Simulation summary

| Crystal | Symmetry | Theory | ΔHf [eV atom⁻¹] | experiment |
|---|---|---|---|---|
| Na5Al3F14 | P4/mnc, #128 | HSEsol | -3.42 | formation enthalpy = -7581.4 kJ/mol, or -3.5716 eV/atom (chiolite, single crystal, 298.15 K, solid-electrolyte emf) |
| Pd2HfIn | Fm-3m, #225 | PBEsol | -0.71 | - |
| corundum-type Co4Nb2O9 | - | revPBE | -1.44 | - |
| FeB-type hafnium monosilicide | Pnma, #62 | HSE06+D3 | -1.02 | formation enthalpy = -0.73719 eV/atom |